Simulation summary

With DFT (LDA), we obtain for CO2 phase III an electron band mass of 0.78 m0. With DFT-r2SCAN, we obtain for Ga2Al4P3Sb3 (space group P-4m2) an electron band mass of 0.18 m0. Calculations on Sr2ZrTiN4 (space group P4mm) with LMBJ (remark: doubtful) yield an electron band mass of 0.43 m0. Calculations on PbIn2SnO6 (space group R-3) (at 6 GPa) with DFT-HSE06 yield an electron band mass of 0.30 m0. With SCAN, we obtain for CaSb2O4 (space group I4/mmm) an electron band mass of 0.32 m0. With rVV10, we obtain for CH4N2Se (space group No. 113) ((001) biaxial strain, ε = +2%) (remark: doubtful) an electron band mass of 1.75 m0. With DFT-r2SCAN, we obtain for In2Ca3O6 (space group No. 139) an electron band mass of 0.34 m0. With vdW-DF2, we obtain for PtCa2O4 (space group No. 65) (at 12 GPa) an electron band mass of 1.02 m0. Calculations on Ba5B3O9F (space group No. 8) with DFT-r2SCAN yield an electron band mass of 0.61 m0. With mBJ, we obtain for BiInLi2Cl6 (space group No. 148) an electron band mass of 1.24 m0. With TPSS, we obtain for Al3Ga2Sc3P8 (space group No. 35) an electron band mass of 0.36 m0. Calculations on VInO4 (space group No. 63) ((001) biaxial strain, ε = +1%) with DFT-PBEsol yield an electron band mass of 2.17 m0. Calculations on Ga2Al3P5 (space group R3m) (+3.6% uniaxial strain along [11-20]) with DFT-PBEsol yield an electron band mass of 0.36 m0. With MS0, we obtain for Al3B2As5 (space group Imm2) an electron band mass of 0.33 m0. Calculations on HgCd3S4 (space group No. 38) ((010) biaxial strain, ε∥ = +1.5%, ε⊥ = 0) with DFT-r2SCAN yield an electron band mass of 0.13 m0. Calculations on Li2TeI6 (space group No. 148) with LDA (VWN) yield an electron band mass of 1.01 m0. With DFT-PBEsol, we obtain for K3SbO4 (space group No. 218) ((001) biaxial strain, ε = -1.5%) an electron band mass of 0.49 m0. Experimentally, unstrained HgSe (F-43m) has an electron mass of 0.03 m_e (density-of-states). With DFT-r2SCAN, we obtain for HgSe (space group No. 154) ([1-100] axis strained by +2.4%, remaining dimensions unchanged) (remark: doubtful: two programs disagree under PBEsol) an electron band mass of 0.61 m0. With DFT-HSE06, we obtain for Pb2Sb2S3Po2 (space group No. 164) an electron band mass of 0.08 m0. Calculations on Sn2PtPdS6 (space group No. 8) with optB88-vdW yield an electron band mass of 0.44 m0. Calculations on Sr4As2ClBr (space group No. 2) with DFT-r2SCAN yield an electron band mass of 0.40 m0. Calculations on ICl3 (space group No. 2) (at 1.5 GPa) with r²SCAN+rVV10 (remark: doubtful) yield an electron band mass of 0.57 m0. Calculations on O2IF (space group No. 9) with r²SCAN+D3(BJ) (remark: doubtful) yield an electron band mass of 0.90 m0. Calculations on C3H3BrN2O3 (space group No. 11) ((001) biaxial strain, ε = -1%) with r²SCAN+D3(BJ) yield an electron band mass of 4.20 m0.